Calculated properties

Calculations on thermal ALD of rhodium on the (111) surface of Rh from (methylcyclopentadienyl)(1,3-cyclohexadiene)rhodium, then HI, then H$_2$ (doses: 10 Pa for 2 s then 100 Pa for 10 s then 100 Pa for 10 s, with 5 s purges, chd: 1,3-cyclohexadiene) with a mean-field microkinetic model on r²SCAN+rVV10//rev-vdW-DF2 (worse than guessing on published processes) (remark: this model missed its lab check; the model has no sink for the precursor's carbon, so any that stays limits growth; the slab's lower magnetic state isn't used; no growth of Rh; that may be false, as this functional puts deposition too far uphill) yield a net GPC (Rh, 300 °C) of 0.13 atoms/nm².